First-principles data

Zn₅CdSe₂Te₄ (space group P3m1) by PET-MAD-S 1.6 (machine-learned potential) -> shear modulus (Hill average) 22.48 GPa, Young's modulus (Hill average) 58.38 GPa, elastic constant C11 78.71 GPa, elastic constant C12 33.73 GPa, elastic constant C13 27.94 GPa, elastic constant C33 98.96 GPa
Rb₂SI₄ (space group I4/mmm) by DFT (r2SCAN) -> shear modulus (Hill average) 5.10 GPa, Young's modulus (Hill average) 12.83 GPa, elastic constant C11 17.68 GPa, elastic constant C12 4.25 GPa, elastic constant C13 5.26 GPa
RhIn2 (space group Fmmm) by PET-OMat-S (machine-learned potential) -> shear modulus (Hill average) 34.87 GPa, Young's modulus (Hill average) 92.37 GPa, energy relative to the Fm-3m structure -17.05 meV/atom, Poisson's ratio (Hill average) 0.324, longitudinal speed of sound in a polycrystal 3.994 km/s, transverse speed of sound in a polycrystal 2.036 km/s
potassium silver carbide KAgC₂ (space group P4₂/mmc) by PET-OMAD-S (machine-learned potential) -> shear modulus (Hill average) 11.86 GPa, Young's modulus (Hill average) 31.18 GPa, elastic constant C11 169.9 GPa, elastic constant C12 4.39 GPa, elastic constant C13 6.79 GPa, elastic constant C33 13.42 GPa
Sc₄SiPS₂ (space group Cmme) by PET-OMat-S (machine-learned potential) -> shear modulus (Hill average) 59.78 GPa, Young's modulus (Hill average) 147.6 GPa, highest zone-centre vibration of the computed cell 356.0 cm⁻¹, energy relative to the I-4m2 order 2.235 meV/atom, Poisson's ratio (Hill average) 0.234, longitudinal speed of sound in a polycrystal 7.165 km/s
ytterbium cadmium phosphide YbCd₂P₂ (space group P3̄m1) by DFT-PBEsol -> shear modulus (Hill average) 38.09 GPa, Young's modulus (Hill average) 96.24 GPa, elastic constant C11 125.8 GPa, elastic constant C12 47.78 GPa, elastic constant C13 40.64 GPa, elastic constant C33 103.9 GPa
cobalt aluminum silicide Co₃Al₂Si (space group P3̄m1) by PET-OMat-S (machine-learned potential) -> shear modulus (Hill average) 76.12 GPa, Young's modulus (Hill average) 201.0 GPa, elastic constant C11 324.2 GPa, elastic constant C12 137.8 GPa, elastic constant C13 101.0 GPa, elastic constant C33 352.9 GPa
In₃GaAs₃Bi (space group Cm) by PET-MAD-S 1.6+D3(BJ) (machine-learned potential) -> shear modulus (Hill average) 24.05 GPa, Young's modulus (Hill average) 62.42 GPa, Poisson's ratio (Hill average) 0.297, longitudinal speed of sound in a polycrystal 3.694 km/s, transverse speed of sound in a polycrystal 1.983 km/s, elastic Debye temperature 215.2 K
sodium indium gallium telluride Na₂InGaTe₄ (space group Amm2) by MACE-MPA-0 (machine-learned potential) -> shear modulus (Hill average) 4.31 GPa, Young's modulus (Hill average) 12.15 GPa, Poisson's ratio (Hill average) 0.409, longitudinal speed of sound in a polycrystal 2.607 km/s, transverse speed of sound in a polycrystal 1.023 km/s, elastic Debye temperature 103.3 K
Zr4IrZn3 (space group Pmmm) by PET-MAD-S 1.6 (machine-learned potential) (remark: doubtful: it relaxed to a cell whose proportions differ from the given one's by over 8%) -> shear modulus (Hill average) 19.80 GPa, Young's modulus (Hill average) 56.28 GPa, Poisson's ratio (Hill average) 0.421, longitudinal speed of sound in a polycrystal 4.107 km/s, transverse speed of sound in a polycrystal 1.515 km/s, elastic Debye temperature 194.9 K
CrPt6Tl (space group P4/mmm) by SevenNet-l3i5 (machine-learned potential) -> shear modulus (Hill average) 54.46 GPa, Young's modulus (Hill average) 150.9 GPa, elastic constant C11 278.7 GPa, elastic constant C12 216.4 GPa, elastic constant C13 185.0 GPa, elastic constant C33 259.3 GPa
Sc₆SiTe₄S (space group C2/m) by PET-MAD-S 1.6 (machine-learned potential) -> shear modulus (Hill average) 36.93 GPa, Young's modulus (Hill average) 92.18 GPa, Poisson's ratio (Hill average) 0.248, longitudinal speed of sound in a polycrystal 4.722 km/s, transverse speed of sound in a polycrystal 2.734 km/s, elastic Debye temperature 315.2 K
GdTlS2 (space group R-3m) by MACE-MPA-0 (machine-learned potential) -> shear modulus (Hill average) 22.44 GPa, Young's modulus (Hill average) 56.70 GPa, elastic constant C11 75.45 GPa, elastic constant C12 20.29 GPa, elastic constant C13 24.38 GPa, elastic constant C33 70.33 GPa
HgAsSb (space group P3m1) by DFT-PBEsol -> shear modulus (Hill average) 18.21 GPa, Young's modulus (Hill average) 47.93 GPa, elastic constant C11 81.50 GPa, elastic constant C12 21.54 GPa, elastic constant C13 32.79 GPa, elastic constant C33 55.83 GPa
indium gallium aluminum phosphide InGaAlP₃ (space group P3m1) by PET-MAD-S 1.6 (machine-learned potential) -> shear modulus (Hill average) 39.99 GPa, Young's modulus (Hill average) 101.6 GPa, elastic constant C11 134.0 GPa, elastic constant C12 46.26 GPa, elastic constant C13 38.43 GPa, elastic constant C33 149.1 GPa
sodium cesium hydride Na₄CsH₅ (space group R3̄m) by PET-MAD-S 1.6 (machine-learned potential) -> shear modulus (Hill average) 15.74 GPa, Young's modulus (Hill average) 36.10 GPa, elastic constant C11 37.87 GPa, elastic constant C12 9.92 GPa, elastic constant C13 4.71 GPa, elastic constant C33 39.00 GPa
potassium indium gallium iodide KIn₂GaI₄ (space group P2/m) by PET-OMat-S (machine-learned potential) -> shear modulus (Hill average) 5.92 GPa, Young's modulus (Hill average) 15.50 GPa, Poisson's ratio (Hill average) 0.309, longitudinal speed of sound in a polycrystal 2.284 km/s, transverse speed of sound in a polycrystal 1.201 km/s, elastic Debye temperature 114.3 K
Ba₄AsBr₅ (space group Immm) by DFT-PBEsol -> shear modulus (Hill average) 11.27 GPa, Young's modulus (Hill average) 29.00 GPa, Poisson's ratio (Hill average) 0.287, longitudinal speed of sound in a polycrystal 2.935 km/s, transverse speed of sound in a polycrystal 1.604 km/s
Co₂NiCu₃ intermetallic (space group P3m1) by MACE-MPA-0 (machine-learned potential) -> shear modulus (Hill average) 60.92 GPa, Young's modulus (Hill average) 162.0 GPa, elastic constant C11 262.9 GPa, elastic constant C12 147.8 GPa, elastic constant C13 80.92 GPa, elastic constant C33 284.7 GPa
chalcopyrite lithium indium telluride by DFT-PBEsol -> shear modulus (Hill average) 10.32 GPa, Young's modulus (Hill average) 27.35 GPa, elastic constant C11 33.23 GPa, elastic constant C12 19.84 GPa, elastic constant C13 22.69 GPa
Pb3CdSeTe3 (space group Cm) by PET-OMat-S (machine-learned potential) -> shear modulus (Hill average) 12.14 GPa, Young's modulus (Hill average) 32.30 GPa, Poisson's ratio (Hill average) 0.330, longitudinal speed of sound in a polycrystal 2.519 km/s, transverse speed of sound in a polycrystal 1.268 km/s, elastic Debye temperature 132.2 K
V₈Zn intermetallic (space group I4/mmm) by PET-OMat-S (machine-learned potential) -> shear modulus (Hill average) 33.81 GPa, Young's modulus (Hill average) 94.79 GPa, elastic constant C11 207.5 GPa, elastic constant C12 139.6 GPa, elastic constant C13 133.2 GPa, elastic constant C33 224.1 GPa
Rb4HClBr2 (space group P2/m) by DFT (r2SCAN) -> shear modulus (Hill average) 7.35 GPa, Young's modulus (Hill average) 18.69 GPa, Poisson's ratio (Hill average) 0.272, longitudinal speed of sound in a polycrystal 2.791 km/s, transverse speed of sound in a polycrystal 1.562 km/s
magnesium mercury sulfide MgHg₄S₅ (space group P6₃mc) by SevenNet-0+D3(BJ) (machine-learned potential) -> shear modulus (Hill average) 11.01 GPa, Young's modulus (Hill average) 30.90 GPa, energy relative to the P3m1 order with 20% unlike pairs 0.796 meV/atom, Poisson's ratio (Hill average) 0.404, longitudinal speed of sound in a polycrystal 3.240 km/s, transverse speed of sound in a polycrystal 1.303 km/s